crystal & space group & method & Debye temperature Θ_D from the average sound velocity [K] \\
\hline
ZnTiGa2 & P4/mmm & WC & 446.0 \\
Be2Sn2P3Bi & C2 & r2SCAN & 347.3 \\